Calculated properties

With r2SCAN+rVV10, we obtain for P₂S₃ (010) (space group P2₁/c) a valence band maximum below the vacuum level of 6.18 eV. With DFT-LDA, we obtain for pyrochlore La₂Hf₂O₇ a crystal density of 8.28 g/cm^3 and an energy relative to competing phases of -61 meV per atom. In the lab, it shows a density of 7.84 g/cm³ (pyrochlore). Calculations on Y₃Ge₆N₁₁ (201) (space group P4bm) with r2SCAN meta-GGA (remark: may be polar) yield a specific surface energy of 1.70 J/m^2. With Eliashberg theory (on r2SCAN's linear response, with PBEsol's spin-orbit correction), we obtain for LaSnO (space group P4/nmm) a clean-limit coherence length (r2SCAN, with any SOC correction) of 498 nm, an electron–phonon coupling constant times mean square phonon energy (r2SCAN, including any spin–orbit correction) of 88 meV² and an α²F-weighted log-average phonon energy from r2SCAN, including any correction for SOC of 8.0 meV. Calculations on Sr₂AgCoN₂ (space group Pmmm) with HSE06 hybrid DFT yield a computed smallest valence-to-conduction band separation at the same k-point of 1.45 eV. Calculations on Er₃Co₂Ge₄ (space group C2/m) with r2SCAN, from the optical spectrum yield a free-carrier plasma energy of 2.28 eV. With DFT (PBEsol), we obtain for LiNbO3-type ZnSnO₃ a modulus of elasticity in shear of 76 GPa and an elastic modulus of 201 GPa. Calculations on K₂ZrO₃ (space group Pnma) with r2SCAN with the gap of HSE06, with independent particles yield an Im(ñ) of the film at 365 nm of 0.00 and a film n at 365 nm of 1.81. With HSE06+D3, we obtain for Ag₂BeGeTe₄ (space group I4̄) a computed smallest valence-to-conduction band separation at the same k-point of 1.37 eV, a crystal density of 6.18 g/cm^3 and an energy relative to competing phases of 19 meV per atom. With HSE06 hybrid DFT, we obtain for BaInGeF (space group P3m1) a HSE06 Fermi surface complexity factor for electrons of 5.6, a minimum eigenvalue of the electron effective mass tensor at the HSE06 level of 0.04 m_e, a m_e* (HSE06, heaviest direction) of 3.01 m_e, a HSE06 minimum direct CB1–CB2 splitting near the CBM of 1.33 eV, an assured electron Fermi-surface complexity factor N_v*K* at the HSE06 level of 5.6 and an assured electron DOS mass m_de calculated with the HSE06 hybrid functional of 0.19 m_e. Calculations on LiHgI₃ (space group Cmc2₁) with r2SCAN+rVV10 yield a modulus of elasticity in shear of 6 GPa and an elastic modulus of 17 GPa. With G0W0 from r2SCAN (with r2SCAN's spin-orbit coupling added), we obtain for BaCdPF (space group P4/nmm) a computed lowest direct energy gap at the G0W0 level including spin–orbit interaction of 2.09 eV and a computed minimum direct gap minus fundamental gap from G0W0 with spin-orbit coupling of 0.00 eV.